DFT results

Crystal; Case; Theory; Remark; Average initial-state O 1s core-level binding energy shift relative to the same atoms in the defect-free structure [eV]
low-density a-InGaZnO4 model with ρ = 5.24 g·cm⁻³; "12 non-hydroxyl O atoms (those within 4 Å of the defect) at interstitial H (charge -1; as a hydroxyl; nearest metals Ga at 2.5 Å, In at 2.6 Å, In at 2.8 Å, In at 2.8 Å and In at 3.1 Å)"; r2SCAN meta-GGA; "not checked against measurements; a learned potential made the glass; metals trap two of the electrons, and in HSE06 such forms are almost never as stable as charge +1; without the cell's charged background, about 0.2 eV higher per unit of positive charge"; -0.01